- *CH₃C(C)OH → *CH₂C(C)OH + *H over Ir(211): harmonic transition-state theory on optB88-vdW//rev-vdW-DF2 (remark: the same calculation in rev-vdW-DF2 missed its lab check on barriers) log10 of the forward rate constant in s⁻¹ (200 °C) 4.9, log10 of the forward rate constant in s⁻¹ (300 °C) 6.2, log10 of the forward rate constant in s⁻¹ (400 °C) 7.1, log10 of the backward rate constant in s⁻¹ (300 °C, per site at unit coverages) 3.9
- a free-standing (001) film of 6 cation layers cut from monoclinic (P21/c) HfO2, 2×1 cell, bare, doped with 2 Al for Hf and 1 O vacancy per 53 Å² cell, dopants in the second cation layer: LDA on r²SCAN+rVV10 geometries (remark: the same calculation in r2SCAN+rVV10 missed its lab check) segregation energy from the film's middle (negative if favorable) -0.360 eV per Al
- β-Si₃N₄ (P6₃/m, #176), Zn at the Si position, total magnetic moment 1 μB for q = -1 and 0 μB for q = -2: HISS (remark: from an extrapolated curve; such barriers missed their lab check, and real ones can be far lower) classical capture barrier from the configuration-coordinate curves (hole capture at charge -2) 0.44 eV
- wurtzite ZnO doped with In (12.5% of cation sites), charge-compensated by cation vacancies (6.25% of cation sites), stress-free, Zn₃₉In₆O₄₈ SQS supercell, one configuration: r²SCAN+rVV10 (remark: not checked against measurements) longitudinal sound speed along c at open circuit 5.45 km/s
- a-InGaZnO₄ (cooling rate 270 K/ps), In atom (bonded to 6 O; to 5 O without the defect; 2.73 Å from the defect) at interstitial H (charge -1; as a hydroxyl; nearest metals In at 2.7 Å, In at 2.8 Å, Ga at 3.2 Å, In at 3.5 Å and Zn at 3.5 Å): HSE06 on r²SCAN geometries (remark: such values missed their lab check, which had only other elements; a learned potential made the glass; it may ionize in a larger cell; metals trap two of the electrons, and in HSE06 such forms are almost never as stable as charge +1) quadrupole coupling C_Q of ¹¹⁵In 239 MHz
- splitting of chemisorbed AlHBr₂ into adsorbed AlBr₂ and a hydrogen adatom on Al-terminated Al₃Ta(110): rev-vdW-DF2 (remark: this method missed its lab check; the top lies below the separated reactants or products) activation barrier from the adsorbed reactant 0.56 eV, energy of the transition state relative to the gas-phase reactant -1.79 eV
- splitting of Ti(NH₃)I* into TiI* + NH₃* on the mixed nitrogen/titanium-terminated TiN(100) surface: rev-vdW-DF2 Ti-N distance in the transition state (breaking bond) 2.73 Å, magnitude of the transition state's imaginary frequency (rigid slab) 82 cm-1, net Bader charge on the adsorbate in the transition state 0.22 e, zero-point correction to the forward barrier -0.02 eV
- bixbyite In₂O₃, As interstitial defect, 1×10²⁰ cm⁻³ of defects in the +3 charge state, neglecting phonon-carrier scattering: r²SCAN + T-matrix and Boltzmann transport (remark: this method missed its lab check on dopants that give free carriers; the defect's scattering is probably a little low; rough, as an atom is too loosely held to be harmonic) reduction of the lattice thermal conductivity at 300 K 62 %, added thermal resistivity at 300 K 120 m K/kW
- amorphous SiOCN with 11 at.% H (Si₄₀O₄₀N₁₈C₁₀H₁₄ model), reaction Si-C + NH3 → Si-NH2 + H-C of one molecule with one Si-C bond, 3 typical bonds, averaged: r²SCAN on r²SCAN+rVV10 geometries (remark: the same calculation in r2SCAN+rVV10 missed its lab check on reaction energies; the glass is a bond-switching model) reaction energy (from the free gas and the empty glass, negative if favourable) 0.85 eV
- V_O near the interface of orthorhombic Hf₀.₅Zr₀.₅O₂ with its (100) face on amorphous SiO₂, 0.4 Å into the orthorhombic Hf₀.₅Zr₀.₅O₂ layer from interface 2, coordinated by 1 Hf plus 1 Zr: r2SCAN (remark: one site in one model; the same calculation in HSE06 missed its lab check) transition level above valence band of orthorhombic Hf0.5Zr0.5O2 (+2/0) 3.79 eV
- reaction Ru(C6H6)(chd)(g) + 1/2 O2(g) → Ru(s) + 2 C6H6(g) + H2O(g), chd: 1,3-cyclohexadiene: ωB97M(2) with measured sublimation enthalpies (remark: the same calculation in ωB97M-V missed its lab check) reaction enthalpy at 298 K -2.94 eV
- Al2O3 on As-terminated In0.5Ga0.5As(001), O atom (bonded to 4 Al at 1.84 to 2.19 Å; 1.8 Å into the amorphous Al2O3 from the interface) in a stack: PBEsol ΔSCF on HSE06 geometries (remark: atoms' shifts narrowly missed their lab check; one small model of the interface; the alloy is an ordered stand-in) core-level O 1s binding-energy shift (relative to the mean line inside the amorphous Al2O3) 0.26 eV, initial-state part of the O 1s shift (relative to the mean line inside the amorphous Al2O3) 0.97 eV, final-state (screening) part of the O 1s shift (relative to the mean line inside the amorphous Al2O3) -0.71 eV
- pristine W(110), MoCl5 adsorbed on a full inhibitor layer of butyl(dimethylamino)dimethylsilane (bound by SiMe2(nBu)(NMe2) → SiC8H20N* + ½ H2; 2.0 per nm²), 1.48 nm² periodic slab model: rev-vdW-DF2//r²SCAN+rVV10 (remark: not checked against measurements; its electronic state is in doubt; the inhibitors move aside, over an unknown barrier) molecular adsorption energy (negative if bound) -5.28 eV
- Al(CH₂CHCH₂)I₂ adsorbate on the Al/Co-terminated CoAl(110) facet: RPBE//rev-vdW-DF2 (remark: the same calculation in rev-vdW-DF2 missed its lab check; an adsorbate has partly split; close to its periodic image, so may depend on the cell's size; some starts fell apart, so it may be short-lived) adsorption energy (negative if bound) -1.49 eV, formation energy (against Al(s), CH4(g), HI(g) and H2(g)) 0.33 eV
- amorphous SiO2 with 4.1 OH per nm², etch step (*O)SiF3 + PF3(g) → *OPF2 + SiF4(g) (PF3 breaking the last Si-O back bond; once the site has reacted with 2 HF), at the Si that starts bonded to F at 1.56, F at 1.57, F at 1.57 and O at 1.60 Å, whose 1.60 Å bond breaks, 1.45 nm² cell: transition-state theory on HSE06-D3(BJ)//r²SCAN+rVV10 with a ωB97M-V cluster correction (remark: r2SCAN+rVV10 missed its lab check on barriers; a higher saddle may lie on the way; one patch of a glass that a learned potential made; one site of one small amorphous model; the surface is metastable, as it has a lower form) log10 of the rate of crossing the barrier in s⁻¹ (from the gas at 1 Torr, per free site, 25 °C) -24.9, log10 of the rate of crossing the barrier in s⁻¹ (from the gas at 1 Torr, per free site, 250 °C) -13.9, log10 of the rate of crossing the barrier in s⁻¹ (from the gas at 1 Torr, per free site, 600 °C) -7.9, log10 of the rate constant of crossing the barrier in s⁻¹ (from the adsorbed state, 25 °C) -18.7, log10 of the rate constant of crossing the barrier in s⁻¹ (from the adsorbed state, 250 °C) -5.7, log10 of the rate constant of crossing the barrier in s⁻¹ (from the adsorbed state, 600 °C) 1.1
- Ge segregated to a substitutional site at the Σ5 (210)[001] STGB in fcc Cu, 30-site bicrystal (narrowest width 3.6 Å, GBs 12 Å apart) with one Ge per 0.14 nm² of GB, stretched normal to the GB plane at 0 K with the lateral cell vectors frozen: RPBE (remark: not checked against measurements; usually a few % past an instability) ideal tensile strength (the highest normal stress) 10.8 GPa
- amorphous HfO₂ surface bearing 6.7 OH groups per nm², reaction O-H* + Hf(NMe2)4 → O-Hf(NMe2)3* + HNMe2 (Hf(NMe2)4 = tetrakis(dimethylamido)hafnium) at a full inhibitor layer of benzenethiol (bound by PhSH + OH* → C6H5S* + H2O; 4.2 per nm²), less one molecule per cell,, 1.19 nm² periodic slab model: ωB97M-V//r²SCAN+rVV10 (remark: not checked against measurements; a surface atom is drawn up, over an unknown barrier; one patch of a glass that a learned potential made) reaction energy (from the separated reactants to the adsorbed products) -0.82 eV
- pristine Mo(110), reaction Zr(NMe2)4 → Zr(NMe2)3* + NMe2* (Zr(NMe2)4 = tetrakis(dimethylamido)zirconium), 1.12 nm² periodic slab model: r²SCAN+rVV10 (remark: this method missed its lab check on barriers; a higher saddle may lie on the way; crowded by its periodic images) activation barrier (from the adsorbed state) 0.45 eV
- Si(100)-(2×1), with one H on each dimer atom, reaction Si-H* + GeCl4 → Si-Cl* + GeHCl3, 1.18 nm² cell: rev-vdW-DF2//r²SCAN+rVV10 (remark: r2SCAN+rVV10 missed its lab check on barriers) activation barrier (from the adsorbed state) 1.21 eV, transition-state energy (relative to the separated reactants) 0.89 eV
- polar orthorhombic (Pca21) HfO2 with Gd on 12.5% of the cation sites and compensating vacancies on 3.12% of the O sites, stress-free, one quasi-random Hf28Gd4O62 cell: LDA (remark: not checked against measurements) lattice constant a 5.198 Å, lattice constant b 5.024 Å, lattice constant c 5.071 Å
- gaseous PtO(OH)2, name: dihydroxooxoplatinum: ωB97X-D3(BJ) Hirshfeld charge on the Pt atom 0.60 e, Hirshfeld charge on the lone O on the central Pt -0.32 e, Hirshfeld charge on each hydroxo ligand -0.14 e
- elementary step SiH₂Cl₂* → SiHCl₂* + H* on the Si-terminated (111) surface of CoSi₂ at a preadsorbed Si coverage of 16.1 nm⁻², periodic surface cell of 1.12 square nanometres: RPBE//rev-vdW-DF2 (remark: not checked against measurements) reaction energy (each species adsorbed separately) -0.66 eV
- amorphous indium gallium oxide with an atomic In:Ga ratio of 1:5, Ga atom (neighbours O at 1.81, 1.84, 2.01 and 2.04 Å; nearest metal Ga at 2.82 Å; 3.49 Å from the defect) at an O vacancy (charge +1; the missing O was bonded to 3 Ga; nearest metals Ga at 1.5 Å, Ga at 1.9 Å, Ga at 2.1 Å, Ga at 3.2 Å and Ga at 3.5 Å): r2SCAN (remark: not checked against measurements; a learned potential made the glass; this method's Ga and In couplings were 30 to 70% too small in two measured radicals; the isotropic part lacks core polarization; this form is never the stable one in HSE06) isotropic ⁶⁹Ga hyperfine coupling 105 MHz, principal ⁶⁹Ga hyperfine value (smallest in size) 99.0 MHz, principal ⁶⁹Ga hyperfine value (middle in size) 99.0 MHz, principal ⁶⁹Ga hyperfine value (largest in size) 115 MHz
- gaseous BCl2(O2CH), name: dichloro(formato)borane: ωB97X-D3(BJ) B-Cl distance (center to ligand) 1.745 Å, shortest B-O distance (center to ligand) 1.368 Å, longest B-O distance (center to ligand) 2.924 Å, Cl-B-Cl angle 120 degrees, smallest Cl-B-O angle 81 degrees, largest Cl-B-O angle 150 degrees
- polar orthorhombic (Pca21) HfO2 with V on 12.5% of the cation sites and N on 6.25% of the anion sites, stress-free, one quasi-random Hf28V4O60N4 cell, lowest unconstrained path found for polarization reversal in 32 formula units: r²SCAN+rVV10 (remark: not checked against measurements) switching barrier 60.3 meV per formula unit
- layered hexagonal GaN alloyed with Sc (12.5% of the cation sublattice), flat layers imposed, stress-free, Ga₄₂Sc₆N₄₈ SQS supercell, one configuration: r2SCAN lattice constant a 3.359 Å, lattice constant c 4.667 Å
- amorphous indium gallium oxide with an atomic In:Ga ratio of 3:1, In atom (bonded to 6 O; 3.93 Å from the defect) at interstitial H (charge +1; as a hydroxyl; nearest metals In at 2.6 Å, In at 2.7 Å, In at 2.8 Å, Ga at 2.9 Å and In at 3.5 Å): r2SCAN (remark: such values missed their lab check, which had only other elements; a learned potential made the glass) quadrupole coupling C_Q of ¹¹⁵In -234 MHz, field-gradient asymmetry η 0.49
- alpha-Al₂O₃, pair made of F at the O position and N at the O position, minimum-energy configuration at every charge state: HSE06 (remark: not checked against measurements) relaxation volume (charge +1, Fermi level at the valence band top) 4.0 Å³, relaxation volume (charge +1, Fermi level at the conduction band bottom) 12.2 Å³
- splitting of chemisorbed SiH₂F into adsorbed SiH₂ and a fluorine adatom on Si-terminated NbSi₂(101̄2): RPBE//rev-vdW-DF2 (remark: not checked against measurements) reaction energy (each species adsorbed separately) -0.07 eV
- α-AlF3(01-12) with one added AlF3 unit, ligand transfer F* + SiCl4 → Cl* + SiFCl3, which hands Cl to the added Al atom (originally bonded to 5 F; already with 2 Cl in place of as many F), 1.92 nm² cell: ωB97M-V//r²SCAN+rVV10 (remark: not checked against measurements; other bonds change too) reaction energy (from the separated reactants to the adsorbed products, before desorption) -0.77 eV
- aqueous half-reaction [CeF5(H2O)2]⁻ + e⁻ ⇌ [CeF5(H2O)]²⁻ + H2O: r²SCAN-D4/SMD//B3LYP-D4 with 12 explicit outer waters (remark: the method's mean absolute error on like measurements is 0.30 V; Ce's f orbital was held fixed, which can move it by several kJ/mol) standard reduction potential vs SHE -0.21 V
- clean C54-TiSi₂(001) surface, tetrakis(ethylmethylamido)hafnium adsorbed, 1.57 nm² periodic slab model: transition-state theory on optB88-vdW//r²SCAN+rVV10 (remark: not checked against measurements; includes a rearrangement of the surface; the slab has a lower form) Arrhenius activation energy of molecular desorption (250 °C) 3.07 eV, log10 of the rate constant of molecular desorption in s⁻¹ (150 °C) -13.4, log10 of the rate constant of molecular desorption in s⁻¹ (250 °C) -6.4, log10 of the rate constant of molecular desorption in s⁻¹ (350 °C) -1.7, log10 of the rate constant of molecular desorption in s⁻¹ (450 °C) 1.7